Simulation summary

In in place of Al at the 180° domain wall on (21-30) in wurtzite AlN, an IDB* with a kink every 2½ cells, whose step moves those kinks, charge 0, one defect per 123 Å² of wall by r2SCAN+rVV10 -> min. In bond length (most stable DW site) 2.09 Å, Bader charge of In at its most stable site at the domain wall 1.56 e, shortest In bond length in the preferred domain 2.09 Å, Bader charge on In in the energetically favored domain 1.56 e